formula  symmetry  case  method  remark  calculated band gap [eV]  measured
TaWSiGe  Pmm2  2 + 2 superlattice  DFT (PBE)  -  0.00  -
EuSrAu<sub>2</sub>As<sub>2</sub>  P-3m1  -  rSCAN  -  0.00  -
BaSrMg<sub>4</sub>Bi<sub>4</sub>  P-3m1  superlattice period 1 + 1  DFT-LDA  -  0.36  -
HfZrTi2Ge4  P2/m  2 + 2 superlattice  DFT (PBEsol)  -  0.00  -
YIrAl  Imma  -  r2SCAN+rVV10  -  0.00  -
Ti<sub>4</sub>AlGaC<sub>2</sub>  P-3m1  superlattice period 2 + 2  DFT (PBE)  -  0.00  -
GaAlN2  I-42d  -  DFT (PBEsol)  -  2.65  -
HfTiO<sub>4</sub>  Cmmm  superlattice period 1 + 1  HSEsol  -  3.61  HfTiO4 (orthorhombic, Pbcn): optical gap 3.42 eV (film, annealed, indirect allowed transition, XPS Hf:Ti 0.38:0.62, optical absorption)
Ge<sub>2</sub>N<sub>2</sub>O  Cmc2<sub>1</sub>  -  rSCAN  -  2.87  -
NaSbSe2  Pmmn  -  DFT (PBE)  -  0.21  NaSbSe2 (Fm-3m): band gap 1.3 eV (298 K, approximate)
3R-WSe<sub>2</sub>  R3m  -  HSE06@PBE  -  1.29  WSe2 (phase not stated): band gap 1.2 eV (indirect, bulk, p-type)
SnS<sub>2</sub>  -  ultrathin sheet  HSE06+D3(BJ)  -  2.44  -
tetragonal Cu4NbTaTi2  P4/mmm, no. 123  -  rSCAN  -  0.00  -
CdSc2Se4  -  sheet, two layers, parallel, Se over a deeper Se  PBE+D3(BJ)  -  1.29  -
Hf<sub>2</sub>Zr<sub>2</sub>NbVN<sub>6</sub>  P3m1  superlattice period 1 + 1  HSE06 hybrid DFT  not the ground state  0.00  -
CoNiAgCuSn<sub>4</sub>  Pm  superlattice period 2 + 2  DFT (PBE)  -  0.00  -